{"compound": "diffusion of the pair of substitutional Cl and a vacancy on Ru sites along the Σ9 (221)[1-10] symmetric tilt grain boundary in CsCl-type RuAl", "method": "RPBE", "remark": "not checked against measurements", "defect segregation energy with respect to bulk RuAl (negative = bound) [eV]": -2.71}
{"compound": "bare NiSi(010), in the setting Pnma, whose b is the shortest axis", "system": "Si atom (bonded to 3 C and N; one of 2 alike) of intact adsorbed SiMe3(NHSiMe3), coverage 0.44 per nm²", "method": "r2SCAN ΔSCF on r2SCAN+rVV10 geometries", "remark": "its lab check passed, but had no case like this; the thin slab distorts; the surface is metastable, as it has a lower form; at best metastable, as a reacted form is lower", "EB(Si 2p3/2) (EF = 0, calibrated to one experimental line) [eV]": 101.66, "Si 2p3/2 binding energy shift relative to the substrate peak [eV]": 2.09, "initial-state contribution to the Si 2p3/2 core-level shift relative to the substrate peak [eV]": 0.36, "core-hole screening contribution to the Si 2p3/2 BE shift relative to the substrate signal [eV]": 1.73}
{"compound": "Si-H bond cleavage of cluster SiH(GeH3)2-H (SiGe model) by H2O(aq) helped by NH3", "system": "associative attack at 1 molar etchant, with 3 more water molecules included explicitly", "method": "ωB97M-V/C-PCM//B3LYP-D4", "remark": "this method missed its lab check; no saddle was found, so a constrained structure stands in for it", "relative free energy of TS2 at 25 °C (Si-H cleavage, separated reactants taken as zero) [kJ/mol]": 110.0}
{"compound": "ferroelectric orthorhombic HfO2", "system": "Ti-for-Hf substitution adjacent to a C-for-O substitution, charge +2, at a 3-fold site of O, C1 symmetry, local vibrational mode: the only one", "method": "HSE06 at r2SCAN's lattice", "remark": "its lab check passed, but had no case like this", "harmonic frequency ω [cm^-1]": 997}
{"compound": "Co(0001) (clean surface)", "system": "C atom (in C4H9S; bonded to 2 H and 2 C; one of 2 alike) of reacted BuSH (split into C4H9S (on Co) and H (on Co)), areal coverage of 1.19 per square nanometer", "method": "RPBE ΔSCF on r2SCAN+rVV10 geometries", "remark": "not checked against measurements; other products may be lower; the hole is probably overscreened in this small cell", "core-level C 1s binding-energy shift (relative to C bonded to 2 H and 2 C in gaseous BuSH, the lower in binding energy of 2 such, after adding the adsorbate-free surface's work function) [eV]": -1.16}
{"compound": "amorphous La2Si2O7", "system": "reaction Si-O + HF → Si-F + H-O of one molecule with one Si-O bond, at one 1.66 Å bond picked as typical, with the attacked Si bonded to 4 O, and the leaving O to 2 Si at an angle of 118° to the bond", "method": "r2SCAN+rVV10", "remark": "barely checked against measurements; a learned potential made the glass; other bonds change too; probably about 0.2 eV too low, to judge by coupled cluster on molecules; the search is unsure in glasses with a metal; the highest of 2 saddles; the attacked bond doesn't fully break", "relative TS energy ΔETS (w.r.t. the gas-phase reactant and guest-free glass) [eV]": 0.54}
{"compound": "ZrO2(001) (monoclinic phase, bare surface)", "system": "etch step CH2F2(g) → CH2F (on 1 O and 1 Zr) + F (on 2 Zr), with the surface's Zr-O parted (CH2F2 breaking its C-F bond), 1.07 nm² surface cell", "method": "ωB97M-V//r2SCAN+rVV10", "remark": "not checked against measurements; the surface is metastable, as it has a lower form", "Ea from the adsorbed state [eV]": 1.26, "transition-state energy vs. reactants at infinite separation [eV]": 0.47, "reverse activation barrier, Ea,rev [eV]": 3.95}
{"compound": "clean (001)-oriented C54 TiSi2 surface", "system": "Cl atom (in Cl2Sn; bonded to Sn, and to Ti of the surface; one of 2 alike) of reacted SnCl4 (split into Cl2Sn (on Si and Ti) and 2 × Cl (on Ti)), areal coverage of 0.64 per square nanometer", "method": "RPBE ΔSCF on r2SCAN+rVV10 geometries", "remark": "not checked against measurements; the thin slab distorts; the surface is metastable, as it has a lower form; other products may be lower", "ΔBE(Cl 2p3/2) vs. Cl bonded to Sn in SnCl4(g) (adsorbate-free surface work function Φ added) [eV]": -4.04}
{"compound": "self-trapped holes (a peroxide at charge +2) in amorphous In-Ga-Zn oxide (In:Ga:Zn = 5:1:3)", "system": "on atoms within a few Å of an O site at the VBM, initial bond lengths O–Zn 1.89 Å and O–In 2.07, 2.24, 2.24 Å", "method": "r2SCAN meta-GGA", "remark": "a learned potential made the glass; not checked against measurements, and a related check on crystals missed; one site in one model; the holes would rather be in the valence band", "(2+/0) defect level below the bottom of the conduction band [eV]": 1.06, "(2+/0) defect level above the top of the valence band [eV]": -0.20}
{"compound": "Al(C2H5)3Cl adsorbed on the ZrAl3(110) surface, D0₂₃ structure, Al-terminated", "method": "optB88-vdW//rev-vdW-DF2", "remark": "the same calculation in rev-vdW-DF2 missed its lab check", "ΔE_form (ref. Al(s), CH4(g), HCl(g), H2(g)) [eV]": 1.28}
{"compound": "polar orthorhombic (Pca21) Hf0.5Zr0.5O2 with Ti on 12.5% of the cation sites", "system": "(111) film, 0% biaxial strain, Hf14Zr14Ti4O64 SQS cell, homogeneous polarization switching via the tetragonal phase", "method": "r2SCAN+rVV10", "remark": "the tetragonal structure is distorted", "anion switching displacement relative to the cations (mean) [Å]": 0.559, "average dynamical charge per anion along the switching path [e]": -1.97}
{"compound": "gas-phase dissociation YCl2(NHtBu) → YCl2 + NHtBu", "method": "CCSD(T)//ωB97X-D3(BJ)", "remark": "not checked against measurements", "bond strength (BDE, 0 K) [eV]": 4.19}